Formula & Space group & Method & Imaginary part of the interband dielectric function at 0.5 eV & Imaginary part of the interband dielectric function at 0.75 eV & Imaginary part of the interband dielectric function at 1 eV & Imaginary part of the interband dielectric function at 1.25 eV & Imaginary part of the interband dielectric function at 1.5 eV & Imaginary part of the interband dielectric function at 2 eV \\
\hline
Sr2Au3Sn4Bi & P-4m2, No. 115 & r²SCAN & 78 & 50 & 29 & 23 & 24 & 22 \\
tetragonal BaGd2Mn2O7 & P42/mnm, No. 136 & r²SCAN+U & 3.4 & 4.9 & 4.0 & 6.4 & 5.3 & 1.9 \\
Ta2Nb2Rh & I4/mmm, No. 139 & r²SCAN & 119 & 79 & 73 & 64 & 44 & 25 \\
Y2AuAl2 & C2/m, No. 12 & r²SCAN & 64 & 47 & 37 & 26 & 21 & 13 \\